DFT results

[r2SCAN] ZrSi2 in Cmcm, interstitial argon diffusion, at rest Ar takes a site of Si and pushes that atom out, at the highest saddle for diffusion along [100], Ar next to 3 Zr and 8 Si, host Si displaced off the lattice sites: vibrational energy ħω of Ar in the fixed host (lowest of three modes) = 20 meV, vibrational energy ħω of Ar in the fixed host (middle of three modes) = 22 meV, vibrational energy ħω of Ar in the fixed host (highest of three modes) = 35 meV
[r2SCAN] TiSi2 in Cmcm, argon at an interstitial site, another low site, Ar takes a site of Si and pushes that atom out, Ar next to 2 Ti and 7 Si, host Si displaced off the lattice sites, 0.69 Å from the nearest ideal Si site: vibrational energy ħω of Ar in the fixed host (lowest of three modes) = 26 meV, vibrational energy ħω of Ar in the fixed host (middle of three modes) = 27 meV, vibrational energy ħω of Ar in the fixed host (highest of three modes) = 46 meV